{"compound": "hydroxylated (101) face of α-cristobalite SiO2 with 4.9 OH nm⁻² present as single silanols", "system": "band of the bend of OH bonded to Si (mixed with the Si-O stretch of OH bonded to Si; motion of the slab's own bonds; the higher in wavenumber of 2 such; 2 modes per cell) at the reacting site before the step O-SiMe3* + SiCl4 → O-SiCl3* + SiMe3Cl (earlier: SiMe3(NMe2) binds at O-H and loses NMe2 as HNMe2), cell area 1.6 nm²", "method": "DFT (PBEsol)", "remark": "such values missed their lab check in r2SCAN+rVV10", "intensity-weighted harmonic frequency ΣI_iω_i/ΣI_i [1/cm]": 978}